| formula | method | remark | energy change on moving the defect from bulk IrAl to the boundary (negative if energetically favourable) [eV] |
|---|---|---|---|
| Al monovacancy diffusion within the plane of the Σ3(112)[1-10] STGB in IrAl (CsCl prototype) | RPBE | not checked against measurements | 0.37 |